low-density non-crystalline InGaZnO₄ (mass density 5.24 g/cm³), O atom (neighbours Ga at 1.87 Å (which has 4 O), Zn at 1.89 Å (4 O), In at 2.12 Å (5 O)), defect-free, melt-quenched sample 1, broadened by 1 eV, energy scale aligned to the experimental peak of ZnO by r²SCAN with half a core hole (remark: not checked against measurements; a learned potential made the glass) => O K-edge σ_abs at peak 1 of 3 0.83 Mb, O K-edge XAS peak cross-section (peak 2 of 3) 1.00 Mb, photoabsorption cross-section σ at the 3rd of 3 O K-edge peaks 0.45 Mb